GGA-PBEsol predicts that cubic W3GaScO12 (P213) has a ρ of 4.63 g/cm3 and a formation energy ΔE_cp relative to the most competing phases of 42 meV atom⁻¹.
r2SCAN+rVV10 gives trigonal BiIF2 (P-3m1) a ρ of 6.80 g/cm3, a formation energy ΔE_cp relative to the most competing phases of 135 meV atom⁻¹ and an energy of cohesion of 3.26 eV atom⁻¹.
r2SCAN meta-GGA predicts that tetragonal Sn3AlNi4TaHf3 (P-42m) has a ρ of 10.27 g/cm3, a formation energy ΔE_cp relative to the most competing phases of 67 meV atom⁻¹ and an energy of cohesion of 5.49 eV atom⁻¹.
r2SCAN meta-GGA gives orthorhombic Pd4Ni4W3 (Immm) a ρ of 13.62 g/cm3, an energy of cohesion of 5.37 eV atom⁻¹ and a D(E_F) of 0.618 per eV per atom.
r2SCAN meta-GGA predicts that orthorhombic TiLi2TeO6 (Pnn2) has a ρ of 4.53 g/cm3 and an energy of cohesion of 4.90 eV atom⁻¹.
GGA-PBEsol gives orthorhombic PtPd5Sb2 (Pbam) a ρ of 12.63 g/cm3, a formation energy ΔE_cp relative to the most competing phases of 61 meV atom⁻¹ and a D(E_F) of 0.80 per eV per atom.
r2SCAN+rVV10 gives tetragonal LaSr4AsSe4 (I4/m) a ρ of 4.83 g/cm3, a formation energy ΔE_cp relative to the most competing phases of 42 meV atom⁻¹ and an energy of cohesion of 4.82 eV atom⁻¹.
r2SCAN meta-GGA predicts that monoclinic ordered In0.5Al0.5S (C2/c) has a ρ of 3.36 g/cm3, a formation energy ΔE_cp relative to the most competing phases of 67 meV atom⁻¹ and an energy of cohesion of 3.92 eV atom⁻¹.
r2SCAN meta-GGA gives cubic IrNi6Mn (Fm-3m) a ρ of 10.86 g/cm3, a formation energy ΔE_cp relative to the most competing phases of 3 meV atom⁻¹, an energy of cohesion of 4.90 eV atom⁻¹ and a D(E_F) of 0.86 per eV per atom.
GGA-PBEsol gives cubic AlGaAc2O6 (Fm-3m) a ρ of 9.16 g/cm3 and a formation energy ΔE_cp relative to the most competing phases of 1 meV atom⁻¹.
r2SCAN meta-GGA predicts that triclinic ThYLa22OTe46 (P1) has a ρ of 6.61 g/cm3, a formation energy ΔE_cp relative to the most competing phases of 48 meV atom⁻¹, an energy of cohesion of 4.51 eV atom⁻¹ and a D(E_F) of 0.09 per eV per atom.
r2SCAN meta-GGA gives hexagonal PbHf3C2 (P63/mmc) a ρ of 13.20 g/cm3, an energy of cohesion of 7.06 eV atom⁻¹ and a D(E_F) of 0.25 per eV per atom.
r2SCAN meta-GGA gives monoclinic Hf26N35 (C2/m) a ρ of 10.74 g/cm3, a formation energy ΔE_cp relative to the most competing phases of 43 meV atom⁻¹, an energy of cohesion of 7.28 eV atom⁻¹ and a D(E_F) of 0.04 per eV per atom.
r2SCAN meta-GGA gives CsTa8Si8N20 (P-6m2) a ρ of 7.34 g/cm3, a formation energy ΔE_cp relative to the most competing phases of 31 meV atom⁻¹, an energy of cohesion of 6.60 eV atom⁻¹ and a D(E_F) of 0.18 per eV per atom.
r2SCAN meta-GGA gives triclinic BeGeSi29N40 (P1) a ρ of 3.31 g/cm3, a formation energy ΔE_cp relative to the most competing phases of 40 meV atom⁻¹ and an energy of cohesion of 5.94 eV atom⁻¹.
r2SCAN meta-GGA predicts that monoclinic Zr6Tb6N11 (C2/m) has a ρ of 8.53 g/cm3, a formation energy ΔE_cp relative to the most competing phases of 20 meV atom⁻¹ and a D(E_F) of 0.20 per eV per atom.
r2SCAN+rVV10 gives tetragonal Cd3Mg3Ag4Li2F18 (P4/mbm) a ρ of 5.63 g/cm3, a formation energy ΔE_cp relative to the most competing phases of 16 meV atom⁻¹ and an energy of cohesion of 4.03 eV atom⁻¹.
r2SCAN meta-GGA gives trigonal Al11Zn10Cu2Pd24Ta (P-3m1) a ρ of 9.36 g/cm3, a formation energy ΔE_cp relative to the most competing phases of 31 meV atom⁻¹ and a D(E_F) of 0.38 per eV per atom.
r2SCAN meta-GGA predicts that monoclinic Be2Si2SbAs3 (C2) has a ρ of 4.31 g/cm3, a formation energy ΔE_cp relative to the most competing phases of 36 meV atom⁻¹ and an energy of cohesion of 3.69 eV atom⁻¹.
r2SCAN+rVV10 predicts that rhombohedral ordered BaTe0.5S0.5 (R-3m) has a ρ of 4.80 g/cm3, a formation energy ΔE_cp relative to the most competing phases of 31 meV atom⁻¹ and an energy of cohesion of 4.76 eV atom⁻¹.
r2SCAN meta-GGA gives rhombohedral W4TiC5 (R-3m) a ρ of 13.51 g/cm3, a formation energy ΔE_cp relative to the most competing phases of 51 meV atom⁻¹, an energy of cohesion of 7.76 eV atom⁻¹ and a D(E_F) of 0.15 per eV per atom.
r2SCAN meta-GGA gives monoclinic CoFeB8 (P2/m) a ρ of 4.66 g/cm3, an energy of cohesion of 5.95 eV atom⁻¹ and a D(E_F) of 0.19 per eV per atom.
r2SCAN meta-GGA predicts that ZnSc3GaAl2O10 (P21/c) has a ρ of 4.43 g/cm3, a formation energy ΔE_cp relative to the most competing phases of 37 meV atom⁻¹ and an energy of cohesion of 6.22 eV atom⁻¹.
r2SCAN meta-GGA predicts that orthorhombic BiSn2Pt2NiZr2Lu (C2221) has a ρ of 10.70 g/cm3, a formation energy ΔE_cp relative to the most competing phases of 21 meV atom⁻¹ and an energy of cohesion of 5.48 eV atom⁻¹.